Compound & Symmetry & System & Theory & Remark & Result \\
\hline
cubic yttrium oxide & - & germanium replacing yttrium adjacent to germanium replacing yttrium & r²SCAN & some electrons of Ge_Y–Ge_Y(-4) may be the host's own; the host may rearrange around Ge_Y–Ge_Y(-4) & transition level above valence band (-2/-4) 4.42 eV \\
LaAs2 & Cc & interstitial H & HSE & - & transition level above valence band (+1/-1) 0.93 eV; transition level below conduction band (+1/-1) 0.12 eV \\
fergusonite lanthanum niobate & - & zirconium replacing lanthanum, optimal growth conditions for forming the defect & r2SCAN with HSE06 band edges & further charges may be stable & formation energy with Fermi level in mid gap -0.25 eV \\
copper manganese arsenide (MnCuAs) & Pnma & (100) facet, terminated by Mn over Cu & r²SCAN & - & outer atoms move out from slab middle (Mn) -0.43 Å \\